Simulation summary

Within r²SCAN, Al3In2N5 (R3m, #160) is found to have a static dielectric constant ε0 of 9.8. LiNa3Cs2P2 (Pm, #6) was studied in PET-OMat-S (machine-learned potential), where its frequency of the highest optical mode at Γ in the computed cell equals 295.3 1/cm. Within PBEsol, Sn5Sr (P6/mmm, #191) (using the SrIn5 cell parameters) is found to have a ⟨dNN⟩ of 3.126 Å and an average distance from the Sn site to the atoms in its nearest-neighbour shell of 3.338 Å. Within HSE06, PbSe (I4/mmm, #139) is found to have a calculated energy band gap of 0.75 eV. In experiments on PbSe (phase not stated), the band gap is 0.26 eV (298 K, direct, at L, optical absorption).